First-principles data

wolframite-type InVO4 (space group P2/c), +3% biaxial strain in the (001) plane by DD-RSH-CAM -> theoretical bandgap energy 3.96 eV
PtSeO4 (space group I-4) by HSE06 hybrid DFT -> theoretical bandgap energy 2.87 eV
hexagonal Ca2Cu2PAs (space group P-6m2), +1.6% uniaxial deformation along [1-100], cell otherwise fixed by HSE06 hybrid DFT -> theoretical bandgap energy 0.63 eV
trigonal Al3B3P4As2 (space group P3m1) by HSE06 hybrid DFT -> theoretical bandgap energy 0.98 eV
monoclinic Na2CaHfTe4 (space group P2/m), pressure: 2 GPa by r2SCAN meta-GGA -> theoretical bandgap energy 0.46 eV
CoPdSi2 (space group Pmc21) by r²SCAN+rVV10 -> theoretical bandgap energy 0.00 eV
rhombohedral AuIn2Ag2Sb (space group R-3m) by HSE06 hybrid DFT -> theoretical bandgap energy 0.00 eV
AuAsO2 (space group P21/m), +1.6% biaxial strain in the (001) plane by HSE06 hybrid DFT -> theoretical bandgap energy 2.29 eV